An isolated 3.08 nm thick (001) slab of platinum silicide (Pt2Si) [I4/mmm, tetragonal] (21 atomic layers thick, Si-terminated top and bottom, current in the [010] direction at 300 K) was studied in PBEsol + non-self-consistent spin-orbit coupling on rescaled r2SCAN geometries (remark: not checked against measurements), where its ballistic-limit G/W (chemical potential shift Δμ = -0.2 eV) equals 14.8 G₀/nm, its ballistic-limit G/W (chemical potential shift Δμ = -0.1 eV) equals 15.4 G₀/nm, its ballistic-limit G/W (chemical potential shift Δμ = +0.1 eV) equals 13.7 G₀/nm and its ballistic-limit G/W (chemical potential shift Δμ = +0.2 eV) equals 14.3 G₀/nm. a Ge vacancy near the interface of SiO2 on Si0.75Ge0.25(001) strained to Si (4.7 Å into the Si0.75Ge0.25 from interface 2, at a site bonded to 1 Ge + 3 Si) was studied in TASK (remark: one site in one model; the defect moves or rebonds away from this site; not converged with the cell's size; the same calculation in HSE06 missed its lab check), where its defect transition level (-1/-2) above EV of Si0.75Ge0.25 equals 0.69 eV. A Cl atom (bonded to Al, and to Co of the surface; one of 3 alike) of intact adsorbed AlCl3 on clean (0001) surface of cobalt (adsorbate coverage of 1.19 per nm²) was studied in RPBE ΔSCF on r2SCAN+rVV10 geometries (remark: not checked against measurements; at best metastable, as a reacted form is lower), where its Cl 2p3/2 binding energy shift relative to Cl bonded to Al in gas-phase AlCl3 (work function of the adsorbate-free surface added) equals -2.90 eV. An ordered monolayer of the thiol C18H38S (R-SH → RS* + H*, R = octadecyl, H* on a surface anion) on bare α-Al2O3(1-102) (4.11 molecules per nm², 1 per cell) was studied in r2SCAN+rVV10 on rev-vdW-DF2 geometries (remark: this kind of calculation missed its lab check; such changes were mostly too negative), where its ΔWF upon coating (vacuum-level offset, band bending not included) equals 0.31 eV.